DFT results

Crystal, Symmetry, Functional, Remark, Formation energy per atom [eV atom⁻¹]
WIr3Co2, C2/m, SevenNet-l3i5 (machine-learned potential), -, -0.06
Pd2Au5Hg2, C2/m, r²SCAN, -, -0.05
Sc6O4N, C2, OFR2, -, -2.64
ordered Mg0.25Hg0.5Zn0.25Se, I-42m, AM05, -, -0.59
CoTi2Ge2, P4/mbm, HSE, doubtful: it includes the strain energy of another functional's geometry, -0.46
Pd3Ag2Sn, Cmmm, HSE, doubtful: it includes the strain energy of another functional's geometry, -0.42
CoNi3, R-3m, r²SCAN, -, 0.00
Sr2RhGa6, P-3m1, GGA-PBEsol, -, -0.49
CaIrP, I41md, SevenNet-l3i5 (machine-learned potential), -, -0.91
OsTlOCl4, C2/m, r²SCAN+rVV10, -, -0.98
Ba6PtNi, P-31c, BEEF-vdW, doubtful: it includes the strain energy of another functional's geometry, -0.29
TiIrGa5, P4/mmm, rev-vdW-DF2, doubtful: it includes the strain energy of another functional's geometry, -0.32